{"compound": "Cu substituting for Sc at the Al3Sc(111)/Ta-terminated WC-type TaN(0001) coincidence interface", "system": "most stable site, solute coverage 1 atom per 0.87 nm², 1:4 coincidence cell, 0° rotation, TaN strained -1.6% and -1.6%", "method": "r²SCAN", "remark": "an idealized interface, with no sites tried inside the TaN", "shortest Cu-Al distance from the solute [Å]": 2.82, "shortest Cu-Ta distance from the solute [Å]": 2.90, "shortest Cu-N distance from the solute [Å]": 3.87, "Bader charge of the Cu solute [e]": -0.51, "Voronoi volume of the Cu solute [Å³]": 16.5}